Simulation summary

the reaction Mo(CO)(NO)* → Mo(CO)* + NO* on Mo(111) was studied in rev-vdW-DF2 (remark: this method missed its lab check; only an estimate, as no saddle converged), where its forward activation barrier from the adsorbed reactant equals 0.54 eV. Within optB88-vdW//rev-vdW-DF2, the reaction Ru(EtCp)(dmpd)* → Ru(dmpd)* + (EtCp)* on Ru(0001) precovered with 3.8 NH per nm² (1.59 nm² cell, dmpd: 2,4-dimethylpentadienyl) (remark: the same calculation in rev-vdW-DF2 missed its lab check on clean surfaces' barriers; the saddle is mainly another motion than the bond's breaking) is found to have a forward activation barrier from the adsorbed reactant of 1.17 eV. Within r²SCAN+rVV10//rev-vdW-DF2, the bond-scission step acac(ad) → CH3C(O)CHC(CH2)O(ad) + H(ad) on the Rh(111) facet (acac: acetylacetonate) (remark: the same calculation in rev-vdW-DF2 missed its lab check; the slab's lower magnetic state isn't used) is found to have a forward activation barrier from the adsorbed reactant of 0.32 eV.